## hexagonal La2O3 (space group P-3m1), Cr on La's site, charge 0, spin 3/2, about Cs symmetry, nucleus: O with 1 Cr at 1.86 Å and 3 La at 2.37 to 2.39 Å, 1.86 Å from the atom with the most spin
HSE06 results
net p-electron spin within the atom's projector augmented-wave sphere: 0.013 electrons

## clean Ru(0001), band of the up-and-down vibration of H bonded to three Ru (the higher in wavenumber of 2 such; 3 modes per cell) at the reacting site after the step SiH2* → SiH* + H* (earlier: SiH4 dissociates at its bond to H, then the fragment gives H to the face), 1.0 nm² cell
r²SCAN+rVV10 results
remark: such values missed their lab check in r2SCAN+rVV10; one H had left the Si atom beforehand, which the equation doesn't show; the product may have lower forms
intensity-weighted average harmonic wavenumber: 1214 cm⁻¹
harmonic wavenumber with deuterium substituted for hydrogen: 861 cm⁻¹

## fivefold site on the (011̄2) surface of GaF₃, ligand transfer F* + SiCl(CH3)3 → Cl* + SiF(CH3)3, which hands Cl to a top Ga atom (originally bonded to 5 F), 2.01 nm² cell
HSE06-D3(BJ)//r²SCAN+rVV10 results
remark: not checked against measurements
adsorption energy E_ads prior to reaction, with negative values for exothermic adsorption: -1.13 eV
reaction energy from the separated reactants to the adsorbed products, before desorption: -1.38 eV

## 4H-SiC (space group P63mc), Ta on Si's site, 4H polytype, charge 0, spin 1/2, on the quasi-cubic site of Si, about C1 symmetry, nucleus: Ta with 5 C at 2.02 to 2.92 Å, part of the defect and with the most spin
DD-PBE0 on HSE06 geometries results
remark: transition-metal guests' couplings missed their lab check; not fully relaxed; much of the isotropic part may be the PAW potential's error; the PAW potential made test molecules' isotropic parts too large; the orbital term is left out, and may be large; the isotropic part lacks core polarization
isotropic hyperfine coupling constant of ¹⁸¹Ta: -253 MHz

## the reaction CH3N(CH)NH2* → CH3NCH* + NH2* on W(110)
harmonic transition-state theory on rev-vdW-DF2 results
remark: this method missed its lab check on barriers
base-10 logarithm of the forward reaction rate constant in s⁻¹ at 200 °C: 10.8
base-10 logarithm of the forward reaction rate constant in s⁻¹ at 300 °C: 11.3
base-10 logarithm of the forward reaction rate constant in s⁻¹ at 400 °C: 11.6
common logarithm of the rate constant of the back reaction in s⁻¹ per site, at 300 °C and unit coverages: -11.4

## bare, unpassivated (110) In₀.₅Ga₀.₅As, Cl atom (bonded to Mo, and to In of the surface) of intact adsorbed MoO2Cl2, coverage 0.69 per nm²
r²SCAN on r²SCAN+rVV10 geometries results
remark: the alloy is an ordered stand-in
ground-state QTAIM charge of Cl: -0.63 e
net Bader charge of the core-ionized chlorine atom, core-hole charge included: -0.01 e
ΔN_Bader of the adsorbate (core-hole state minus ground state, overestimates charge transfer): 0.33

## amorphous Ga-Zn oxide (Ga:Zn = 1:1), Ga atom (bonded to 5 O; 3.64 Å from the defect) at interstitial H (charge -1; as H on metal; nearest metals Zn at 1.6 Å, Zn at 1.8 Å, Ga at 2.8 Å, Zn at 2.9 Å and Zn at 2.9 Å)
LAK on r²SCAN geometries results
remark: such values missed their lab check; a learned potential made the glass; usually not the lowest form at this charge
C_Q (e²qQ/h) of ⁷¹Ga: 15.5 MHz

## an extra H atom in amorphous TaC, in one cell, at the highest saddle of the easiest endless path, with nearby atoms C 1.76, Ta 1.83, Ta 1.92 Å away, without zero-point energy
r²SCAN results
remark: not checked against measurements; for H in metallic glasses such barriers are mostly above the measured ones; a learned potential made the glass
permeation activation energy (per atom, referenced to gas-phase H₂): 1.07 eV
Ea,diff: 1.46 eV

## HfO₂:(Sr,Mo) in the polar Pca2₁ phase, on 6.25% and 6.25% of cation sites respectively, stress-free, one quasi-random Hf28Sr2Mo2O64 cell, uniform polarization reversal through the tetragonal structure
LDA results
remark: not checked against measurements
energy barrier for polarization reversal: 31.3 meV per formula unit
ΔE(reversed − initial), same dopant site occupancy: -11.3 meV per formula unit
half the switched polarization along c: 54.9 μC/cm²

## molecular N₂ trapped interstitially in an amorphous In/Ga/Zn oxide, In:Ga:Zn = 3:2:1, mean over sites beside voids
HSE06 + transition-state theory with r²SCAN prefactors results
remark: a learned potential made the glass; not checked against measurements; a lower hop is often missed; one hop doesn't show how mobile it is
log10 of the lowest-barrier hop rate per second for N₂ migration, charge 0, at 100 °C: -9.5
log10 of the lowest-barrier hop rate per second for N₂ migration, charge 0, at 250 °C: -3.3
log10 of the lowest-barrier hop rate per second for N₂ migration, charge 0, at 400 °C: 0.1

## bare NiAl(110), ordered monolayer of the thiol C12H26S (R-SH → RS* + ½ H2, R = dodecyl), 3.46 molecules per nm², 2 per cell
optB88-vdW on rev-vdW-DF2 geometries results
remark: not checked against measurements
average reaction energy per adsorbate (uncoated surface and gas as reference, negative = favourable): -2.50 eV

## bare, unpassivated (100) TiN, surface Ti atom (bonded to 5 N and H, and to B of the adsorbate; 0.1 Å below the adsorbate-free surface's top heavy atom) beside the adsorbed product of the step BH3 → BH2* + H*, coverage 0.86 per nm²
PBEsol ΔSCF on r²SCAN+rVV10 geometries results
remark: its lab check passed, but had no case like this; the product may have lower forms
ΔBE(Ti 2p3/2) vs. the substrate peak: 0.10 eV

## AlN (101̄0) slab with every top Al bonded to one F and every top N to one H, after 2.2 N/nm² were exchanged, each N for 3 F, removal of one surface atom as AlF3(g), 0.93 nm² cell
HSE06//r²SCAN+rVV10 results
remark: not checked against measurements; a rebuilt layer, which a real surface needn't reach; an upper bound
removal energy of the most easily removed site found, with surface species providing any ligands: 2.16 eV

## N-covered Mo(211) at a coverage of 1.0 N atoms/nm², starting from the clean surface, 0.97 nm² cell
r²SCAN+rVV10 results
remark: r2SCAN+rVV10's magnetism here may be an artefact
mean atoms-in-molecules (AIM) charge by Bader partitioning for added N with Mo coordination number 3: -1.28 e
mean length of the N-Mo bonds formed by added N with Mo coordination number 3: 1.984 Å

## a regular Ga-O bond near the interface of Al2O3 on In0.5Ga0.5As(110), 0.0 Å into the amorphous Al2O3 from interface 1, the upper (110) face of In0.5Ga0.5As against Al2O3, total charge 0, reaction: Ga-O + H2 → Ga-H + H-O
HSE06 results
remark: one path at one site in one model; not checked against measurements
energy change from the isolated neutral site and gaseous H₂ to the initial state: 0.36 eV
transition-state energy relative to the isolated neutral site and gas-phase H₂: 0.96 eV
FS energy referenced to the separated reactants, neutral site and gas-phase H₂: 0.60 eV

## clean Ge(100)-p(2×2) with buckled dimers, band of the skeletal bend at N bonded to two C, Ge and Hf (mixed with the Ge-N stretch of N bonded to two C, Ge and Hf; skeletal bend at Hf bonded to two Ge and three N; one mode per cell) at the reacting site after the step Hf(NMe2)4 → Hf(NMe2)3* + NMe2*, 1.3 nm² cell
r²SCAN+rVV10 results
remark: the product may have lower forms
fraction of the band's vibrational character from the assigned motion: 33 %

## O-covered ZrN(100) at a coverage of 1.2 O atoms/nm², starting from the clean surface, 0.84 nm² cell
r²SCAN+rVV10 results
remark: a rebuilt layer, which a real surface needn't reach
work function: 3.64 eV
work function shift with respect to the unmodified surface: 1.35 eV

## gaseous Sn(OH)(dmamp), name: (1-dimethylamino-2-methyl-2-propoxo)(hydroxo)tin
G0W0@ωB97X-D3(BJ)//ωB97X-D3(BJ) results
remark: not checked against measurements
negative of the energy of occupied level 26 relative to vacuum, counted from the highest, degenerate levels grouped: 28.9 eV
negative of the energy of occupied level 27 relative to vacuum, counted from the highest, degenerate levels grouped: 29.7 eV

## gaseous WF5(NEt2), name: (diethylamido)pentafluorotungsten
G0W0@ωB97X-D3(BJ)//ωB97X-D3(BJ) results
remark: not checked against measurements
negative of the energy of occupied level 25 relative to vacuum, counted from the highest, degenerate levels grouped: 25.3 eV
negative of the energy of occupied level 26 relative to vacuum, counted from the highest, degenerate levels grouped: 28.9 eV
negative of the energy of occupied level 27 relative to vacuum, counted from the highest, degenerate levels grouped: 35.8 eV
negative of the energy of occupied level 28 relative to vacuum, counted from the highest, degenerate levels grouped: 36.8 eV

## TiSi (space group Pnma), Ir interstitial defect
r²SCAN results
Ir Bader charge: -2.07 e
atomic magnetic moment of iridium: 0 μB
relaxation volume ΔV_rel: 25.3 Å³
shortest iridium-silicon distance: 2.32 Å
shortest iridium-titanium distance: 2.36 Å

## a-SiO₂ (1.4 free OH nm⁻²), etch step (*O)3Si(OH) + HCl(g) → (*O)2SiCl(OH) + *OH (HCl breaking the Si-O back bond), at the Si that starts bonded to O at 1.62, O at 1.63, O at 1.65 and O at 1.66 Å, whose 1.66 Å bond breaks, 1.45 nm² cell
HSE06-D3(BJ)//r²SCAN+rVV10 with a CCSD(T) cluster correction results
remark: not checked against measurements; one patch of a glass that a learned potential made; one site of one small amorphous model; the surface is metastable, as it has a lower form
adsorption energy ΔE_ads of the unreacted species (more negative = more strongly bound): -0.37 eV
E(product) − E(separated reactants): -1.34 eV

## non-polar orthorhombic (Pbcn) HfO2 with Y on 9.38% of the cation sites and V on 9.38% of the cation sites, stress-free, one quasi-random Hf26Y3V3O64 cell
r²SCAN+rVV10 results
ECN of O: 2.7
average first-shell bond length of O: 2.041 Å

## non-crystalline Ga-Zn oxide of metal composition Ga:Zn = 2:1, Zn atom (neighbours O at 1.98, 2.00 and 2.01 Å; H at 1.63 Å; nearest metal Ga at 2.77 Å; 1.63 Å from the defect) at interstitial H (charge -1; as H on metal; nearest metals Zn at 1.6 Å, Ga at 1.8 Å, Ga at 2.9 Å, Zn at 3.1 Å and Zn at 3.2 Å)
HSE06 on r²SCAN geometries results
remark: such values missed their lab check; a learned potential made the glass; usually not the lowest form at this charge
nuclear quadrupole coupling constant C_Q of ⁶⁷Zn: 18.3 MHz
electric field gradient asymmetry parameter: 0.81

## AlAs (F-43m) at 6.25% Cd occupancy of the Al site (1.4×10²¹ Cd atoms per cm³), periodic array of neutral dopants, at the undoped r2SCAN lattice, no spin-orbit coupling
TASK on r²SCAN geometries results
remark: the same calculation in HSE06 missed its lab check; the mass is rough, as the band is strongly mixed
hole conductivity effective mass: 0.598 m_e
Drude plasma frequency: 1.77 eV

## amorphous 1:3:6 indium-gallium-zinc oxide, O atom (bonded to 1 In, 1 Ga and 2 Zn; 2.90 Å from the defect) at an O vacancy holding one H (charge +1; as H on metal; the missing O was bonded to 1 Ga and 3 Zn; nearest metals Ga at 1.7 Å, Zn at 2.0 Å, Zn at 2.1 Å, Zn at 2.6 Å and Zn at 3.4 Å)
LAK on r²SCAN geometries results
remark: such values missed their lab check; a learned potential made the glass
¹⁷O C_Q: -2.99 MHz

## P_Cl in free-standing monolayer BiOCl
r²SCAN+rVV10 + SOC results
remark: depends on the cell's size; the same atoms are lower as another defect; one charge is never the lowest in HSE06 (negative U); such values missed their lab check
trap level Et − Ev (+/0): 1.48 eV
trap depth Ec − Et (+/0): 1.37 eV
(+1/0) charge transition level relative to the vacuum level: -6.26 eV

## gas-phase dissociative electron attachment e⁻ + AsMe2(SiMe3) → AsMe(SiMe3) + CH3⁻
CCSD(T)//ωB97X-D3(BJ) results
remark: not checked against measurements
thermodynamic energy threshold E_thr at 0 K: 2.62 eV

## sinoite (Si₂N₂O), B atom occupying a Si lattice site complexed with a B atom occupying a Si lattice site, in its lowest form at each charge
r²SCAN results
remark: the supercell may bias an open shell's anisotropy; not checked against measurements
gradient of formation energy against tensile biaxial strain, (001) plane, charge -1, p-type limit (EF at VBM): 248 meV/%
formation energy strain slope, uniaxial tension ∥ [100], q = -1, EF − E_VBM = 0: 91 meV/%

## CH3C(CH3)NH adsorbed on Hf/N-terminated HfN(100)
detailed balance with unit sticking on rev-vdW-DF2 results
remark: this method missed its lab check on binding energies
log10 k_des (s⁻¹) at 200 °C: -0.9
log10 k_des (s⁻¹) at 300 °C: 2.4
log10 k_des (s⁻¹) at 400 °C: 4.7

## reaction Ir(EtCp)(cod)* → Ir(cyclo[C(CHCH3)CHCHCHCH])(cod)* + H* on Ir(211) precovered with 7.7 CO per nm², 1.82 nm² cell, cod: 1,5-cyclooctadiene
RPBE//rev-vdW-DF2 results
remark: the reactant is unbound in this method, so this means little
activation energy from the adsorbed reactant: 1.16 eV

## clean GaP(110) surface, reaction AsH2C(CH3)3(g) → AsHC(CH3)3* + H* (dissociative adsorption; AsHC(CH3)3 goes to the Ga atom and H to the P atom) at two bonded surface atoms (bare Ga and bare P), 1.25 nm² cell
HSE06-D3(BJ)//r²SCAN+rVV10 results
remark: r2SCAN+rVV10 missed its lab check on barriers
E(TS) − E(adsorbed reactants): 1.17 eV
ETS relative to the separated reactants: -0.14 eV
activation barrier for the reverse reaction: 1.20 eV

## β-Si₃N₄(0001) with NH₂ and NH coverages of 6.0 and 6.0 nm⁻², band of the skeletal bend at CH bonded to two C and Ru (mixed with the skeletal bend at Ru bonded to six C and N; skeletal bend at C bonded to O and Ru; the lower in wavenumber of 2 such; 2 modes per cell) at the reacting site after the step Ru(chd)(CO)3 → Ru(chd)(CO)2* + CO (chd = 1,3-cyclohexadiene), 1.5 nm² cell
r²SCAN+rVV10 results
remark: the product may have lower forms
fraction of the band's vibrational character from the assigned motion: 37 %